Task: estimate the DFT-LDA result for CrAs2Se6 (R3) (remark: doubtful: the average over energy may be far from the value at the Fermi level itself, and can even change the other way).
Answer: spin polarisation of the electronic states near the Fermi level 67.43 %

Task: estimate the r2SCAN+D3(BJ) result for Sc2S2Se (R-3m).
Answer: bulk modulus B0 41 GPa

Q: What does r²SCAN give for In2O3 (Cmc21) (+1.5% biaxial strain in the (001) plane)?
A: The strain-induced change in total energy is 2.782 meV per atom and the avg. in-plane stress (+ = tension) is 1.532 GPa.

Q: What does optPBE-vdW give for ZrPt3Ge4 (Pm, No. 6) (on the lattice of ZrNi3Ge4)?
A: The density of states N(E) averaged over approximately EF ± 0.2 eV is 0.391 states/eV per atom.

Q: What does LAK give for Cu2MoO4 (Fd-3m, No. 227) (remark: doubtful)?
A: The reciprocal of the direction-averaged inverse hole effective mass is 2.709 m₀.

Q: What does GGA-PBEsol give for Mn2Pd3Al (P4mm, No. 99) (no spin)?
A: The volume is 13.1 Å³ per atom.

Q: What does r²SCAN give for Ag6AsPTe8 (Pm, No. 6)?
A: The volume is 30.9 Å³ per atom.

Task: estimate the WC result for Ti2MnRu3 (P4/mmm) (on the lattice of V2MnRu3).
Answer: density of states N(E) averaged over approximately EF ± 0.2 eV 0.747 states/eV per atom, spin polarisation of the electronic states near the Fermi level 66.19 % and largest local spin magnetic moment μ_spin 2.820 μ_B

Q: What does MACE-MPA-0 (machine-learned potential) give for Mg2GeSiO6 (Cc, No. 9) (-2.4% uniaxial strain along [001])?
A: The volume is 10.8 Å³ per atom.

Task: estimate the HSE result for triclinic CaGe2O5.
Answer: calculated band gap 4.58 eV

Q: What does GGA-PBEsol give for BaLi2HfSe4 (I-42m, No. 121)?
A: The D_calc is 5.122 g/cm^3, the mean NN distance is 2.631 Å, the lattice parameter a is 7.063 Å, the cell parameter along the c axis is 8.391 Å and the average Li-site bond length (5 nearest neighbors) is 2.917 Å.

Task: estimate the PET-OMat-S (machine-learned potential) result for Ta2V2Si4As3P (I4mm, No. 107).
Answer: volume 15.1 Å³ per atom